1. antipolar orthorhombic (Pbca) Hf0.5Zr0.5O2 with Zn on 3.12% of the cation sites and compensating vacancies on 1.56% of the O sites, clamped to the polar phase's (111) plane at -2% biaxial strain, in its own lowest orientation, one quasi-random Zr16Hf15ZnO63 cell: r2SCAN+rVV10 (remark: not checked against measurements) min(a_pc, b_pc, c_pc) 4.985 Å, intermediate pseudocubic lattice parameter 5.045 Å, longest pseudocubic lattice parameter 5.201 Å
2. product complex of the gas-phase protolysis Ti(N(CH3)2)2Cl2 + N2H4 → Ti(N(CH3)2)(NH2NH)Cl2 + HN(CH3)2, multiplicity = 1: ωB97M-V//ωB97X-D3(BJ) (remark: not checked against measurements) enthalpy minus the summed enthalpies of the isolated reactants, all at 298 K -79.8 kJ/mol
3. amorphous Ga-Zn oxide (Ga:Zn = 1:5), O atom (bonded to 1 Ga and 2 Zn; 3.76 Å from the defect) at an O vacancy (charge +2; the missing O was bonded to 4 Zn; nearest metals Zn at 1.9 Å, Zn at 2.0 Å, Zn at 2.3 Å, Zn at 2.4 Å and Ga at 2.9 Å): LAK on r2SCAN geometries (remark: such values missed their lab check; a learned potential made the glass) nuclear quadrupole coupling constant C_Q of ¹⁷O 3.34 MHz
4. otherwise bare Si(001)-2×1, band of the Sn-H stretch of SnH bonded to three Si (one mode per cell) at the reacting site before the step H* + H* → H2(g) (at the two atoms of one dimer (Si-H and Sn-H)), cell area 2.4 nm²: r2SCAN+rVV10 mean bond length ⟨r⟩ of the stretching bonds 1.714 Å, Cartesian force constant of the bonded pair projected onto the bond axis 12.5 eV/Å²
5. intermetallic Pt2Al3 in P-3m1, freestanding (10-10) thin film (t = 2.99 nm), conduction along [0001] at 300 K, 25 layers of atoms, each face ending in aluminum: PBEsol on rescaled r2SCAN geometries (remark: not checked against measurements) ballistic conductance per unit width at E − E_F = -0.2 eV 12.0 G₀/nm, ballistic conductance per unit width at E − E_F = -0.1 eV 10.9 G₀/nm, ballistic conductance per unit width at E − E_F = +0.1 eV 9.79 G₀/nm, ballistic conductance per unit width at E − E_F = +0.2 eV 9.31 G₀/nm
6. SiO2(101) (α-cristobalite, 4.9 single silanols/nm²), band of the bend of OH bonded to Si (mixed with the motion of the slab's own bonds; 2 modes per cell) at the reacting site after the step O-MoCl4* + BEt3 → O-MoEtCl3* + BEt2Cl (earlier: MoCl5 binds at O-H and loses Cl as HCl), cell area 1.6 nm²: r2SCAN+rVV10 (remark: the product may have lower forms; less sure, as it couples to atoms that were held) contrib. of named motion to band 71 %
7. a-InGaZnO (In:Ga:Zn = 3:1:1), O atom (bonded to 2 In and 1 Ga; 2.89 Å from the defect) at an O vacancy (charge +2; the missing O was bonded to 4 In; nearest metals In at 2.2 Å, In at 2.5 Å, In at 2.6 Å, In at 2.7 Å and In at 3.1 Å): LAK on r2SCAN geometries (remark: such values missed their lab check; a learned potential made the glass) nuclear quadrupole coupling constant C_Q of ¹⁷O 4.74 MHz
8. antipolar orthorhombic (Pbca) Hf0.5Zr0.5O2 co-doped with 12.5 cat.% Sc and 6.25 cat.% W, zero pressure, one Hf13Zr13Sc4W2O64 SQS: r2SCAN+rVV10 volume per cation site 32.94 Å^3
9. trisilylamine adsorbed on bare β-Si3N4(0001), coverage 0.67 × 10¹⁴ cm⁻², molecular state: HSE06-D3//r2SCAN+rVV10 (remark: not checked against measurements; the surface is metastable, as it has a lower form; at best metastable, as a reacted form is lower in r2SCAN+rVV10) adsorption energy (negative if bound) -2.94 eV
10. α-AlF3(01-12) at its sixfold site, reaction Al* + 3 F* + 3 SiBr4(g) → Al vacancy + AlBr3(g) + 3 SiFBr3(g) at a top Al atom (originally bonded to 6 F), 1.92 nm² cell: RPBE//r2SCAN+rVV10 (remark: r2SCAN+rVV10 missed its lab check on which materials etch) overall ΔE per removed atom 2.54 eV
11. amorphous InGaZnO4, Ga atom (bonded to 4 O; 3.02 Å from the defect) at interstitial H (charge -1; as a hydroxyl; nearest metals Ga at 2.6 Å, Ga at 2.7 Å, In at 2.9 Å, Ga at 3.0 Å and Ga at 3.4 Å): LAK on r2SCAN geometries (remark: such values missed their lab check; a learned potential made the glass; metals trap two of the electrons, and in HSE06 such forms are almost never as stable as charge +1; includes a lasting rearrangement of the glass) NQCC C_Q for Ga-71 -28.0 MHz
12. 4H-SiC(0001) with one OH on every top-layer Si atom, ordered monolayer of the aminosilane C11H19NSi (O-H* + R-SiMe2(NMe2) → O-SiMe2R* + HNMe2, R = benzyl), coverage 2.04 molecules nm⁻², 1 per surface cell: rev-vdW-DF2 (remark: this kind of calculation missed its lab check; on the hexagonally stacked one of this polytype's two terraces; such changes were mostly too negative; the uncoated slab has two close forms, which differ in work function) coating-induced work function change Δφ from the vacuum level shift under flat-band conditions 0.27 eV